Formula & Symmetry & System & Theory & Work function [eV] & measured \\
\hline
MnCoP & Pnma & (101) surface & r2SCAN & 4.15 & - \\
Ti2VC2 & C2/m & (20-1) surface & r2SCAN & 3.91 & - \\
La2Ni2Ag & Immm & (011) surface, no spin & r²SCAN+rVV10 & 3.21 & - \\
Ta8Sn & R-3 & (10-10) surface & r2SCAN & 4.65 & - \\
hexagonal TaSi₂ & - & (224̄3) face & r2SCAN & 4.47 & TaSi2 (P6222): work function = 4.71 eV (298 K) \\
ZrGe₂ & Cmcm & (130) face & PBEsol & 4.14 & - \\
SrIr₂B₂ & Fddd & (111) face & r2SCAN & 2.77 & - \\
SrPtSn & Pnma & (201) surface & r2SCAN & 3.23 & - \\